Simulation summary

Within r2SCAN, tetragonal CaIrSn (P4/nmm, tetragonal) is found to have an unscreened intraband plasma energy of 3.35 eV, an unscreened plasma energy (minimum over polarisation directions) of 2.87 eV, a first (lowest) plasmon energy of 12.39 eV, an αs (opaque sample) of 52 %, a daylight transmittance of a 10 nm film of 30 % and a spectral width of the hyperbolic regime of 0.00 eV.
trigonal AgNb2Se4 (P3m1, trigonal) was studied in r2SCAN+rVV10, where its unscreened intraband plasma energy equals 2.34 eV, its unscreened plasma energy (minimum over polarisation directions) equals 1.44 eV, its first (lowest) plasmon energy equals 0.74 eV, its spectral width of the transmission window above the plasmon equals 0.32 eV, its αs (opaque sample) equals 66 % and its daylight transmittance of a 10 nm film equals 39 %.
Within r2SCAN, tetragonal SrZnGaGe2 (I-4m2, tetragonal) is found to have an unscreened intraband plasma energy of 4.90 eV, an unscreened plasma energy (minimum over polarisation directions) of 2.82 eV, a first (lowest) plasmon energy of 13.55 eV, an αs (opaque sample) of 40 %, a daylight transmittance of a 10 nm film of 14 % and a spectral width of the hyperbolic regime of 0.00 eV.
Within r2SCAN, monoclinic Ca3Pt2As4 (C2/m, monoclinic) is found to have an unscreened intraband plasma energy of 3.41 eV, an unscreened plasma energy (minimum over polarisation directions) of 1.83 eV, a first (lowest) plasmon energy of 15.32 eV, an αs (opaque sample) of 58 %, a daylight transmittance of a 10 nm film of 30 % and a spectral width of the hyperbolic regime of 0.41 eV.
Within r2SCAN, spinel trinickel tetrasulfide is found to have an unscreened intraband plasma energy of 2.90 eV, a first (lowest) plasmon energy of 22.13 eV, a LSPR quality factor −ε′/ε″ (λ = 633 nm) of 0.30, an αs (opaque sample) of 43 %, a daylight transmittance of a 10 nm film of 32 % and an interband ε2 averaged over 800–2500 nm of 31.
tetragonal Fe6IrSi (P4/mmm, tetragonal) was studied in r2SCAN, where its unscreened intraband plasma energy equals 4.94 eV, its unscreened plasma energy (minimum over polarisation directions) equals 4.84 eV, its first (lowest) plasmon energy equals 17.65 eV, its LSPR quality factor −ε′/ε″ (λ = 633 nm) equals 0.28, its αs (opaque sample) equals 37 % and its daylight transmittance of a 10 nm film equals 21 %.
Within r2SCAN+rVV10, orthorhombic La2Ge2Bi (Cmmm, orthorhombic) is found to have an unscreened intraband plasma energy of 3.76 eV, an unscreened plasma energy (minimum over polarisation directions) of 2.74 eV, a first (lowest) plasmon energy of 13.64 eV, an αs (opaque sample) of 46 %, a daylight transmittance of a 10 nm film of 23 % and a spectral width of the hyperbolic regime of 0.00 eV.
Within r2SCAN, tetragonal SrCu2Zn4 (I4/mmm, tetragonal) is found to have an unscreened intraband plasma energy of 5.30 eV, a first (lowest) plasmon energy of 12.15 eV, a LSPR quality factor −ε′/ε″ (λ = 633 nm) of 0.20, an αs (opaque sample) of 35 %, a daylight transmittance of a 10 nm film of 26 % and a spectral width of the hyperbolic regime of 0.00 eV.
Within r2SCAN, Li3Rh2Al4 (P-3m1) is found to have an unscreened intraband plasma energy of 6.48 eV, an unscreened plasma energy (minimum over polarisation directions) of 5.64 eV, a first (lowest) plasmon energy of 16.93 eV, a LSPR quality factor −ε′/ε″ (λ = 633 nm) of 1.2, an αs (opaque sample) of 29 % and a daylight transmittance of a 10 nm film of 45 %.
Within r2SCAN, hexagonal HoGa3 (P6_3/mmc, hexagonal) is found to have an unscreened intraband plasma energy of 3.90 eV, an unscreened plasma energy (minimum over polarisation directions) of 3.58 eV, a first (lowest) plasmon energy of 14.35 eV, a LSPR quality factor −ε′/ε″ (λ = 633 nm) of 0.42, an αs (opaque sample) of 29 % and a daylight transmittance of a 10 nm film of 13 %.
tetragonal HfPd5In4 (P4/mmm, tetragonal) was studied in r2SCAN, where its unscreened intraband plasma energy equals 5.30 eV, its unscreened plasma energy (minimum over polarisation directions) equals 3.36 eV, its first (lowest) plasmon energy equals 11.85 eV, its LSPR quality factor −ε′/ε″ (λ = 633 nm) equals 0.71, its αs (opaque sample) equals 36 % and its daylight transmittance of a 10 nm film equals 41 %.
Within r2SCAN, tetragonal MgAu4Al3 (I4/mmm, tetragonal) is found to have an unscreened intraband plasma energy of 8.02 eV, an unscreened plasma energy (minimum over polarisation directions) of 7.80 eV, a first (lowest) plasmon energy of 15.65 eV, a LSPR quality factor −ε′/ε″ (λ = 633 nm) of 1.3, an αs (opaque sample) of 17 % and a daylight transmittance of a 10 nm film of 17 %.
Within r2SCAN, orthorhombic La5PdGa2 (Pbam, orthorhombic) is found to have an unscreened intraband plasma energy of 1.92 eV, an unscreened plasma energy (minimum over polarisation directions) of 1.70 eV, a first (lowest) plasmon energy of 11.64 eV, a LSPR quality factor −ε′/ε″ (λ = 633 nm) of 0.27, an αs (opaque sample) of 39 % and a daylight transmittance of a 10 nm film of 25 %.
tetragonal HfGa2Al (I-4m2, tetragonal) was studied in r2SCAN, where its unscreened intraband plasma energy equals 5.36 eV, its unscreened plasma energy (minimum over polarisation directions) equals 4.96 eV, its first (lowest) plasmon energy equals 16.02 eV, its αs (opaque sample) equals 46 %, its daylight transmittance of a 10 nm film equals 18 % and its spectral width of the hyperbolic regime equals 0.00 eV.
Within r2SCAN, HfZr2Rh2PdAl3 (Amm2) is found to have an unscreened intraband plasma energy of 3.50 eV, an unscreened plasma energy (minimum over polarisation directions) of 2.04 eV, a first (lowest) plasmon energy of 16.88 eV, an αs (opaque sample) of 43 %, a daylight transmittance of a 10 nm film of 16 % and a spectral width of the hyperbolic regime of 0.10 eV.
hexagonal SrIr3Zn2 (P6/mmm, hexagonal) was studied in r2SCAN, where its unscreened intraband plasma energy equals 3.91 eV, its unscreened plasma energy (minimum over polarisation directions) equals 3.79 eV, its first (lowest) plasmon energy equals 13.77 eV, its LSPR quality factor −ε′/ε″ (λ = 633 nm) equals 0.34, its αs (opaque sample) equals 33 % and its daylight transmittance of a 10 nm film equals 19 %.
BiInNbO6 (P42nm) was studied in r2SCAN, where its unscreened intraband plasma energy equals 2.26 eV, its unscreened plasma energy (minimum over polarisation directions) equals 0.85 eV, its first (lowest) plasmon energy equals 1.19 eV, its spectral width of the transmission window above the plasmon equals 0.42 eV, its αs (opaque sample) equals 74 % and its daylight transmittance of a 10 nm film equals 67 %.
Within r2SCAN+rVV10, Ba6Pt2Au (P-31m) is found to have an unscreened intraband plasma energy of 2.69 eV, an unscreened plasma energy (minimum over polarisation directions) of 2.57 eV, a first (lowest) plasmon energy of 5.68 eV, a LSPR quality factor −ε′/ε″ (λ = 633 nm) of 0.64, an αs (opaque sample) of 49 % and a daylight transmittance of a 10 nm film of 54 %.
tetragonal Ti5Ru3 (P4/mmm, tetragonal) was studied in r2SCAN, where its unscreened intraband plasma energy equals 3.91 eV, its unscreened plasma energy (minimum over polarisation directions) equals 2.08 eV, its first (lowest) plasmon energy equals 10.35 eV, its αs (opaque sample) equals 42 %, its daylight transmittance of a 10 nm film equals 12 % and its spectral width of the hyperbolic regime equals 0.00 eV.
orthorhombic SrPd5Sb3 (Cmcm, orthorhombic) was studied in r2SCAN, where its unscreened intraband plasma energy equals 3.00 eV, its unscreened plasma energy (minimum over polarisation directions) equals 2.58 eV, its first (lowest) plasmon energy equals 13.67 eV, its LSPR quality factor −ε′/ε″ (λ = 633 nm) equals 0.43, its αs (opaque sample) equals 41 % and its daylight transmittance of a 10 nm film equals 35 %.
Within r2SCAN, orthorhombic Sr2AuSi3 (Fmmm, orthorhombic) is found to have an unscreened intraband plasma energy of 1.75 eV, an unscreened plasma energy (minimum over polarisation directions) of 1.37 eV, a first (lowest) plasmon energy of 13.03 eV, an αs (opaque sample) of 59 %, a daylight transmittance of a 10 nm film of 26 % and a spectral width of the hyperbolic regime of 0.00 eV.
Within r2SCAN, BaMg9Ga2 (I41/amd) is found to have an unscreened intraband plasma energy of 3.04 eV, an unscreened plasma energy (minimum over polarisation directions) of 2.71 eV, a first (lowest) plasmon energy of 10.82 eV, a LSPR quality factor −ε′/ε″ (λ = 633 nm) of 0.78, an αs (opaque sample) of 26 % and a daylight transmittance of a 10 nm film of 17 %.
Within r2SCAN, tetragonal Ca2MgAg (P4/mmm, tetragonal) is found to have an unscreened intraband plasma energy of 5.54 eV, an unscreened plasma energy (minimum over polarisation directions) of 5.29 eV, a first (lowest) plasmon energy of 9.83 eV, a LSPR quality factor −ε′/ε″ (λ = 633 nm) of 1.0, an αs (opaque sample) of 28 % and a daylight transmittance of a 10 nm film of 48 %.
monoclinic Ba2PdP2 (C2/m, monoclinic) was studied in r2SCAN+rVV10, where its unscreened intraband plasma energy equals 2.00 eV, its unscreened plasma energy (minimum over polarisation directions) equals 0.95 eV, its first (lowest) plasmon energy equals 11.41 eV, its αs (opaque sample) equals 63 %, its daylight transmittance of a 10 nm film equals 50 % and its spectral width of the hyperbolic regime equals 0.38 eV.
orthorhombic Nb2Co3Ni3 (Pmmm, orthorhombic) was studied in r2SCAN, where its unscreened intraband plasma energy equals 3.07 eV, its unscreened plasma energy (minimum over polarisation directions) equals 2.82 eV, its first (lowest) plasmon energy equals 9.80 eV, its αs (opaque sample) equals 36 %, its daylight transmittance of a 10 nm film equals 8 % and its spectral width of the hyperbolic regime equals 0.00 eV.
Within r2SCAN+rVV10, tetragonal Ba2CaPd4Sb3 (P-4m2, tetragonal) is found to have an unscreened intraband plasma energy of 3.13 eV, an unscreened plasma energy (minimum over polarisation directions) of 2.36 eV, a first (lowest) plasmon energy of 11.99 eV, an αs (opaque sample) of 54 %, a daylight transmittance of a 10 nm film of 46 % and a spectral width of the hyperbolic regime of 0.00 eV.
Within r2SCAN, YbCmO4 (R-3m) is found to have an unscreened intraband plasma energy of 1.87 eV, an unscreened plasma energy (minimum over polarisation directions) of 1.37 eV, a first (lowest) plasmon energy of 15.21 eV, an αs (opaque sample) of 68 %, a daylight transmittance of a 10 nm film of 60 % and a spectral width of the hyperbolic regime of 0.00 eV.
Within r2SCAN, orthorhombic Sc3SiC3 (Cmcm, orthorhombic) is found to have an unscreened intraband plasma energy of 2.55 eV, an unscreened plasma energy (minimum over polarisation directions) of 1.61 eV, a first (lowest) plasmon energy of 12.54 eV, an αs (opaque sample) of 61 %, a daylight transmittance of a 10 nm film of 38 % and a spectral width of the hyperbolic regime of 0.20 eV.
Within r2SCAN, rhombohedral La3MgZn8 (R3m, rhombohedral) is found to have an unscreened intraband plasma energy of 3.24 eV, an unscreened plasma energy (minimum over polarisation directions) of 2.68 eV, a first (lowest) plasmon energy of 11.84 eV, a LSPR quality factor −ε′/ε″ (λ = 633 nm) of 0.64, an αs (opaque sample) of 29 % and a daylight transmittance of a 10 nm film of 19 %.
Zr4Ru7Si6 (Im-3m) was studied in r2SCAN, where its unscreened intraband plasma energy equals 1.63 eV, its first (lowest) plasmon energy equals 20.60 eV, its αs (opaque sample) equals 47 %, its daylight transmittance of a 10 nm film equals 12 % and its interband ε2 averaged over 800–2500 nm equals 30.
Within r2SCAN, LaNiRhGaSn (P4/nmm) is found to have an unscreened intraband plasma energy of 3.89 eV, an unscreened plasma energy (minimum over polarisation directions) of 3.43 eV, a first (lowest) plasmon energy of 13.18 eV, a LSPR quality factor −ε′/ε″ (λ = 633 nm) of 0.06, an αs (opaque sample) of 43 % and a daylight transmittance of a 10 nm film of 28 %.
BaSr2In2 (P4/mbm) was studied in r2SCAN, where its unscreened intraband plasma energy equals 2.80 eV, its unscreened plasma energy (minimum over polarisation directions) equals 2.16 eV, its first (lowest) plasmon energy equals 3.30 eV, its spectral width of the transmission window above the plasmon equals 0.00 eV, its LSPR quality factor −ε′/ε″ (λ = 633 nm) equals 1.1 and its αs (opaque sample) equals 39 %.